Compound & Symmetry & Functional & Result \\
\hline
BeInGaTe$_{4}$ & I$\bar{4}$ & r2SCAN+rVV10 & magnetic moment 0.00 μB per atom \\
LiPbP$_{3}$O$_{9}$ & P$\bar{1}$ & r²SCAN & formation energy -2.28 eV per atom \\
(10$\bar{1}$4)-oriented ScTiN$_{2}$ surface & R$\bar{3}$m & r²SCAN & barrier to splitting gaseous H2 in r2SCAN 0.60 eV; barrier to splitting adsorbed H2 in r2SCAN 0.72 eV; transition-state energy for splitting H2 in r2SCAN 0.60 eV; adsorption energy of whole H2 in r2SCAN -0.11 eV; energy of H2's fragments side by side in r2SCAN 0.55 eV \\
single Nb dopant in the polar phase of HfO$_{2}$ at a relative chemical potential Δμ(O) of −3.5 eV & - & HSE & relaxation energy of the first electron 0.899 eV; optical depth of the first electron 3.31 eV; binding energy 0.000 eV \\